{"compound": "orthorhombic MgFeF4", "space_group": "Cmmm, #65", "system": "-1.5% axial strain in the [001] direction", "method": "rSCAN", "mean atomic volume [Å³/atom]": 11.2}
{"compound": "GaAl3O6", "space_group": "R-3", "method": "DFT (PBE)", "mean atomic volume [Å³/atom]": 9.1}
{"compound": "orthorhombic CsNa4", "space_group": "Immm, #71", "method": "DFT-LDA", "mean atomic volume [Å³/atom]": 44.4}
{"compound": "sulvanite-type copper tantalum selenide", "space_group": "P-43m, #215", "method": "PET-OMat-S (machine-learned potential)", "mean atomic volume [Å³/atom]": 23.3}
{"compound": "SrBaZr2O6", "space_group": "P4/mmm", "system": "+1.5% uniaxial strain along [100]", "method": "rigid-ion Morse (force field)", "mean atomic volume [Å³/atom]": 14.7}
{"compound": "tetragonal Pb2ZrTiO6 (lead zirconate titanate 50/50)", "space_group": "P4/mmm, #123", "method": "MACE-MPA-0 (machine-learned potential)", "mean atomic volume [Å³/atom]": 13.8}
{"compound": "TaZn2", "space_group": "Fd-3m", "method": "revPBE", "mean atomic volume [Å³/atom]": 15.2}
{"compound": "tetragonal K4OI2", "space_group": "I4/mmm, #139", "system": "(100) in-plane biaxial strain of -2%", "method": "PET-OMat-S+D3(BJ) (machine-learned potential)", "mean atomic volume [Å³/atom]": 33.1}